Within DD-PBE0 on HSE06 geometries, the (Cu_i–Si_Hf) defect complex in monoclinic hafnia (P2_1/c) (charge 0, spin 1/2, about C1 symmetry, nucleus: O with 1 Cu at 2.02 Å and 3 Hf at 2.13 to 2.22 Å, 2.02 Å from the atom with the most spin) is found to have a ¹⁷O isotropic hyperfine coupling constant of -38.1 MHz, an anisotropic ¹⁷O hyperfine coupling constant b (A∥ = a + 2b) of -8.82 MHz, a C_Q(¹⁷O) of -1.32 MHz and a site spin magnetisation (Voronoi-cell integration) of 0.055 electrons.
Within r2SCAN on HSE06 geometries, the (W_Hf–Si_Hf) defect complex in ordered Hf0.5Zr0.5O2 (Pc) (polar orthorhombic phase, Hf and Zr in alternate (001) planes, charge +1, spin 1/2, about C1 symmetry, nucleus: O with 1 W at 1.87 Å and 2 Zr at 2.09 to 2.16 Å, 1.87 Å from the atom with the most spin) (remark: in a test radical the isotropic part was over 25% off the all-electron value) is found to have a ¹⁷O isotropic hyperfine coupling constant of 1.32 MHz and an anisotropic ¹⁷O hyperfine coupling constant b (A∥ = a + 2b) of -3.63 MHz.
Na_Al in α-aluminum oxide (R-3c) (charge +1, spin 3/2, about C3 symmetry, nucleus: O with 4 Al at 1.84 to 2.04 Å, 2.77 Å from the atom with the most spin, mean of 3 alike) was studied in DD-PBE0 on HSE06 geometries (remark: the ground state is unsure), where its ¹⁷O isotropic hyperfine coupling constant equals -1.15 MHz, its anisotropic ¹⁷O hyperfine coupling constant b (A∥ = a + 2b) equals -1.09 MHz, its C_Q(¹⁷O) equals 1.62 MHz and its site spin magnetisation (Voronoi-cell integration) equals 0.018 electrons.
Within HSE06 hybrid DFT, Cr on Zr's site in monoclinic ZrO2 (P21/c) (charge 0, spin 1, about C1 symmetry, nucleus: O with 1 Cr at 1.80 Å and 2 Zr at 2.15 to 2.20 Å, 1.8 Å from the atom with the most spin) is found to have a ¹⁷O isotropic hyperfine coupling constant of 5.46 MHz, an anisotropic ¹⁷O hyperfine coupling constant b (A∥ = a + 2b) of -5.98 MHz, a C_Q(¹⁷O) of -3.20 MHz, a quadrupolar asymmetry parameter η_Q of 0.50, a site spin magnetisation (Voronoi-cell integration) of -0.028 electrons and a N_s↑ − N_s↓ in the atom's PAW sphere of -0.002 electrons.